cadmium mercury oxide Cd$_2$HgO$_3$ (space group No. 166); DFT-HSE06; calculated energy band gap 1.3 eV
MgInVCl6 (space group P312), (11-20) surface, 12.6 Å film; optB88-vdW (remark: doubtful: it includes the strain energy of another functional's geometry); specific surface energy 0.3 J m⁻²
Zr-Pd-Ni-Sn compound ZrPdNiSn (space group No. 216), (110) surface, film thickness 9.1 Å; vdW-DF3-opt2; calculated energy band gap 0.0 eV
Zr-Pt-Zn-Ga compound Zr$_3$Pt$_3$ZnGa$_2$ (space group No. 38); DFT-r2SCAN; average volume per atom 18 A^3/atom
PtV2Te6, As substituting for Te (next to 1 Pt and 2 V) in a sheet, 1 in 18; DFT-PBEsol; substitution energy 0.5 eV
TiGeO4 (space group Pmmm), Cl substituting for O (next to 1 Ge and 2 Ti), 1 in 24; DFT-PBEsol (remark: doubtful: the moment doesn't fit the electron count, so bands are partly filled on this k-mesh); cell spin magnetic moment 0.875 Bohr magnetons; largest on-site spin moment 0.293 Bohr magnetons
tetragonal perovskite PbTiO$_3$, Pb-site Re, 1 out of 8; r²SCAN+rVV10 (remark: doubtful: it includes the strain energy of another functional's geometry); substitution energy 4.0 eV
Sc-Co-Ni-Al compound Sc$_2$Co$_7$NiAl$_2$ (space group No. 35), near pair; DFT-r2SCAN; N(E) within ~0.4 eV of E$_F$ 0.857 states/eV per atom; spin polarisation in the vicinity of the Fermi level -43.02 %; cell spin magnetic moment 20.78 Bohr magnetons; largest on-site spin moment 1.742 Bohr magnetons; binding energy E$_b$ of the defect pair (negative for attraction) 0.057 eV
Y-Ni-Ga compound Y$_2$Ni$_2$Ga (space group No. 71); DFT-r2SCAN; a 4.172 Å; cell parameter along the b axis 5.325 Å; lattice parameter c 8.264 Å; ρ$_{calc}$ 6.601 g/cm^3; mean NN distance 2.636 Å; shortest interatomic distance d$_{min}$ 2.480 Å
Ba-Mg-Au compound BaMgAu (space group No. 189), (10-10) surface, film thickness 14.0 Å; DFT-PBEsol; N(E) within ~0.2 eV of E$_F$ 0.763 states/eV per atom
sodium actinium telluride NaAcTe$_2$ (space group No. 166), (11-20) surface, film thickness 9.4 Å; DFT-r2SCAN; calculated energy band gap 2.1 eV
lanthanum tin telluride La$_8$Sn$_5$Te (space group No. 82), neutral missing Sn atom (site 2 of 2), 28-atom host supercell, chemical potentials taken from the elemental phases; r²SCAN+SOC (remark: doubtful: it includes the strain energy of another functional's geometry); formation enthalpy 3.3 eV